DFT results

[r2SCAN on r2SCAN+rVV10 geometries] amorphous-phase HfAl2O5, one H2O molecule, lowest-energy site in one cell, centered 2.26 Å from the nearest atom of the pristine glass, shortest contact H–O 1.36 Å (remark: not checked against measurements; a learned potential made the glass; for the intact gas, which may also react with the glass): E_sol (vs. free gas, < 0 if bound) = -0.29 eV
[LDA + Landauer transport] the CsCl-type RuAl(110) / one sheet of h-BN / CsCl-type RuAl(110) junction, listed from the bottom up, matched at 5:12:5 surface cells, strained by up to 1.4%, each crystal's close-packed rows turned from the last one's by 5° then 5°, taking the sheet's zigzag rows (remark: the same calculation in r2SCAN missed its lab check on sharp joins of pure metals; an idealized interface; a layer is distorted or partly rebuilt; its magnetic state is unsure): specific resistance for spin-up electrons = 10.2 fΩ m², spin-down specific resistance = 10.2 fΩ m²
[HSE06] regular network Zr-O bond near the interface of a-SiO2 with an a-ZrO2 overlayer, 2.1 Å into the amorphous ZrO2 from interface 1, total charge 0, reaction: Zr-O + H2O → Zr-OH + H-O (remark: one path at one site in one model; the bonds that change differ from those named; an end point may not be fully relaxed; may include a change elsewhere in the stack; more than one step, with one saddle converged; not checked against measurements): energy barrier from the initial state to the transition state = 1.93 eV
[transition-state theory on optB88-vdW//r2SCAN+rVV10] bare Ru(0001), bis(acetylacetonato)dicarbonylruthenium adsorbed on a full inhibitor layer of (dimethylamino)trimethylsilane (bound by SiMe3(NMe2) → SiC5H14N* + ½ H2; 1.9 per nm²), 1.57 nm² cell, gas at 10 Pa (remark: not checked against measurements; the inhibitors move aside, over an unknown barrier; with estimated vibrations): base-10 logarithm of the equilibrium fractional coverage of the intact adsorbate at 250 °C, without reactions = -5.0